PBEsol gives Zn2Cu2La in I4/mmm, no. 139 ((110) in-plane biaxial strain of +1%) an average volume per atom of 17.6 Å3/atom. r2SCAN+D3(BJ) predicts that ZnPdZr4 in P4/mmm, no. 123 has an average volume per atom of 19.8 Å3/atom. HSE06 gives CdPt4Ba in F-43m, no. 216 an average volume per atom of 19.5 Å3/atom. PBEsol predicts that Ag3Li in Pm-3m, no. 221 has an average volume per atom of 16.0 Å3/atom. PET-OMat-S (machine-learned potential) gives Ge3Si2C in P3m1, no. 156 ((11-20) in-plane biaxial strain of +1.6%) an average volume per atom of 19.0 Å3/atom. PBEsol predicts that ZrNaRb2OF5 in I4mm, no. 107 has an average volume per atom of 16.5 Å3/atom. r2SCAN+SOC predicts that PdCaGe in P63/mmc, no. 194 has an average volume per atom of 20.9 Å3/atom. PBEsol predicts that TiCuAl4 in Cmmm has an average volume per atom of 17.8 Å3/atom.